compound; space group; case; functional; remark; result
Mg14SiSb; P-6m2, hexagonal; -; PBEsol; -; electronic DOS in a window of about ±0.4 eV centered on the Fermi energy 0.372 states/eV per atom
HgSe; Pnma, orthorhombic; neutral Se-on-Hg antisite defect, 32 atoms per supercell; r²SCAN+D3(BJ); -; "average nearest-neighbor outward relaxation at the defect site 0.029 angstrom; maximum host-atom displacement 0.255 angstrom"
FeSO4; Pmn21; neutral O vacancy (site 1 of 3), 24-atom cell; r2SCAN; not the ground state; "net magnetic moment of the simulation cell (spin only) 16 Bohr magnetons; maximum site-projected spin moment 3.583 Bohr magnetons"
Ta2Rh5Ni; Pbam, orthorhombic; -; HSE12s; -; electronic DOS in a window of about ±0.4 eV centered on the Fermi energy 0.471 states/eV per atom
PdGeSe4; P2/m; sheet, 2 layers; HSE12s; -; computed lowest direct bandgap 0.989 eV
A-La2O3; -; -; HISS; -; "Hill-averaged shear modulus G_H 46.09 GPa; VRH Young's modulus 123.5 GPa; C11 227.0 GPa; C12 132.8 GPa; C13 87.87 GPa; C33 143.6 GPa"
Hf3Zr3IrSb2; P31m, trigonal; -; PBEsol; -; electronic DOS in a window of about ±0.4 eV centered on the Fermi energy 0.738 states/eV per atom
ZrWSi; Pnma; -; r2SCAN; -; atomic volume 16.9 Å³ per atom
Au5Cu; P-62m, hexagonal; neutral O in an interstitial position, 36 atoms per supercell; N12; doubtful; electronic DOS in a window of about ±0.4 eV centered on the Fermi energy 0.326 states/eV per atom
SrN6; Fddd; -; PBE0; -; "computed largest E_g near the Fermi energy 5.754 eV; computed energy gap between occupied and unoccupied states 5.754 eV"
ordered CdS0.4Se0.6; C2, monoclinic; (100) facet, d_slab = 4.7 Å; LDA; doubtful: it includes the strain energy of another functional's geometry; γ_surf 0.64 J m⁻²
RbKZrCl6; I-4, tetragonal; -; r2SCAN; -; formation energy from the elements -2.27 eV atom⁻¹
AgCu7; Cmmm, orthorhombic; neutral Ag-on-Cu antisite defect (site 2 of 3), 32 atoms per supercell; AM05; -; electronic DOS in a window of about ±0.4 eV centered on the Fermi energy 0.290 states/eV per atom
Nb11PdSe16; Pm, monoclinic; -; r2SCAN; -; "a-axis lattice constant 10.07 angstrom; lattice parameter b 7.014 angstrom; c lattice constant 10.14 angstrom"
MgTi2Pt2CuZn2; P-4m2, tetragonal; neutral Pt-site vacancy (8-fold site), supercell size: 32 atoms, reference: pure elements; r2SCAN; -; ΔE_f 3.55 eV
Na3Cu2SbO6; C2/m, monoclinic; Ag substituting for Cu, 1 out of 6; r²SCAN+D4; not the ground state; "net magnetic moment of the simulation cell (spin only) 4 Bohr magnetons; maximum site-projected spin moment 0.664 Bohr magnetons"
K2CuVS4; Fddd; (100) surface, 5.3 Å film; HSEsol; doubtful: it includes the strain energy of another functional's geometry; γ_surf 0.80 J m⁻²
Ti2CrCN2; Immm, orthorhombic; (001) facet, d_slab = 13.3 Å; r²SCAN+rVV10; -; magnetization M 0.43 Bohr magnetons per atom
Ag3Hg; Pm-3m, cubic; -; r2SCAN; -; a-axis lattice constant 4.185 angstrom
ordered PtSe1.5Te0.5; P1, triclinic; neutral Pt-site vacancy (next to 4 Se and 2 Te), 36 atoms per supercell; r²SCAN+D3(BJ); -; "average nearest-neighbor outward relaxation at the defect site -0.076 angstrom; maximum host-atom displacement 0.647 angstrom"
LaAgOSe; P4/nmm, tetragonal; neutral He in an interstitial position, supercell size: 32 atoms, reference: pure elements; r²SCAN+D3(BJ); -; ΔE_f 1.02 eV
NbPt6Ni2; -; film with its surfaces parallel to the (100) planes, thickness t ≈ 11 Å (ordered-cell indices), Au substitution at the outermost Pt sites; MS-B86bl; -; workfunction 4.76 eV
SrAg3Al2; P6/mmm, hexagonal; Pd substituting for Ag, 1 out of 18; vdW-DF2; -; electronic DOS in a window of about ±0.4 eV centered on the Fermi energy 0.493 states/eV per atom
RuNi2Cu2; R-3m, rhombohedral; -; PBEsol; -; bulk modulus B 219 GPa
MnBiS2Br; C2/m, monoclinic; -; r2SCAN; not the ground state; maximum site-projected spin moment 4.546 Bohr magnetons
PdAu2In; P4/mmm; -; BLYP; -; electronic DOS in a window of about ±0.4 eV centered on the Fermi energy 0.397 states/eV per atom
MgCdHf2Ti2O10; Cm; -; MACE-MPA-0 (machine-learned potential); -; bulk modulus B 139 GPa
ordered Ba0.5Ca0.5CuSi; P-3m1, trigonal; neutral Ca-site vacancy, supercell size: 24 atoms, reference: pure elements; optB86b-vdW; doubtful: it includes the strain energy of another functional's geometry; ΔE_f 3.92 eV
Ga8Al3; C2/m, monoclinic; -; LDA; doubtful: it includes the strain energy of another functional's geometry; formation energy from the elements 0.06 eV atom⁻¹
Hf3ZrPd4Ge4; Pm; -; PET-OMat-S+D3(BJ) (machine-learned potential); -; "Hill-averaged shear modulus G_H 77.70 GPa; VRH Young's modulus 201.3 GPa; highest phonon frequency at q = 0 for the cell used in the calculation 254.2 cm-1; ZrPdGe–HfPdGe mixing energy (Pnma endmembers as reference) -0.539 meV atom⁻¹; ν_VRH 0.295; longitudinal sound velocity v_l (polycrystalline) 4.883 km/s"
V3Al2C; P4_132, cubic; B substituting for C, 1 out of 4; r2SCAN; -; ΔE_sub 0.56 eV
MnPd4Al5; P4/mmm, tetragonal; (101) facet, d_slab = 11.8 Å; r2SCAN; doubtful; γ_surf 1.85 J m⁻²